extra tin atom in amorphous SiO2 with an OH content of one group per six Si atoms, charge state 0, ground-state site in each structural model, averaged over models
functional: r²SCAN
remark: this method missed its lab check; the glass is a bond-switching model
distance from Sn to its nearest neighbor: 1.87 Å